Computed values

formula; space group; theory; max. atomic moment [μ_B]; saturation magnetization [T]; magnitude of the spin polarization at the Fermi level [%]; energy advantage of parallel spin alignment over the best alternative arrangement [meV per magnetic atom]
Mn3Ti2Zr3; P63/mcm; r2SCAN; 3.30; 0.35; 1; 59